Calculated properties

amorphous InGaZnO4 of low density (5.53 g/cm³), Ga atom (bonded to 4 O; 2.00 Å from the defect) at an O vacancy (charge +2; the missing O was bonded to 1 In, 1 Ga and 1 Zn; nearest metals Ga at 2.0 Å, Zn at 2.1 Å, In at 2.3 Å, Ga at 2.6 Å and Ga at 3.3 Å)
functional: DFT-r2SCAN
remark: not checked against measurements; a learned potential made the glass; includes a lasting rearrangement of the glass; without the cell's charged background, about 0.2 eV higher per unit of positive charge; with the core hole its sign may differ
initial-state Ga 1s core-level binding energy shift relative to the Ga average in the defect-free film: 0.57 eV
Ga 1s BE shift (initial state only, same atom, defective minus pristine): 0.25 eV